Computed values

- Cs$_2$HfBrI$_5$ (I4mm, No. 107), $\mathrm{Rb_{Cs}}$, on 1 of 8 sublattice sites: DFT (PBEsol) substitution energy 0.29 eV
- SrNi$_4$P$_2$ (strontium nickel phosphide) (Cmmm, No. 65): PET-OMat-S (machine-learned potential) lowest optical phonon at the zone centre (negative if imaginary) 90.12 cm⁻¹
- TiI2O7 (Cmc21), Se substituting for O (site 1 of 4), 1 in 28: DD-RSH-CAM calculated widest gap near the Fermi level 2.960 eV, calculated gap between filled and empty levels 2.960 eV
- Pt-Cu-Al compound PtCuAl$_6$ (Pmmm, No. 47), $\mathrm{Zn_{Al}}$ (site 1 of 3), on 1 of 24 sublattice sites: r2SCAN+D3(BJ)+SOC density of states within about 0.4 eV of the Fermi level 0.348 states/eV per atom
- Ti-Fe-Cu-Al compound TiFeCuAl (F$\bar{4}$3m, No. 216), (110) facet, 16.6 Å slab: DFT-LDA density of states within about 0.2 eV of the Fermi level 0.840 states/eV per atom
- SrCaO$_4$ (strontium calcium oxide) (C2/m, No. 12), (010) facet, 7.1 Å slab: DFT (PBEsol) ionization potential 3.53 eV
- Cs$_2$SnBrClI$_2$ (C2/m, No. 12): DFT-LDA volume 40.4 Å³/atom
- Ti$_2$CO (I4$_1$/amd, No. 141), $\mathrm{Si_{C}}$, on 1 of 8 sublattice sites: OFR2 density of states within about 0.4 eV of the Fermi level 0.409 states/eV per atom
- In$_4$AlN$_2$As$_3$ (Cm, No. 8), $\mathrm{Sn_{In}}$ (next to 4 As), on 1 of 12 sublattice sites: GAM substitution energy -0.15 eV
- TaRuRhNi (Pmmm), Fe substituting for Ru, 1 in 8: r2SCAN meta-GGA lattice constant a 3.683 Å, lattice constant b 3.824 Å, lattice constant c 3.881 Å, mean distance from the doped site to its 12 nearest neighbours 2.680 Å, change in volume per atom -0.219 %
- FeRh$_2$Ge (iron rhodium germanide), (100)-oriented film, thickness: approx. 8 Å, indexing: ordered cell, substitution: Ru for outermost Fe: HSE06 hybrid DFT calculated band gap 0.00 eV
- Sn5Te6 (C2/m), I substituting for Te (site 1 of 2), 1 in 18: DFT-LDA (remark: doubtful: it includes the strain energy of another functional's geometry) substitution energy -0.83 eV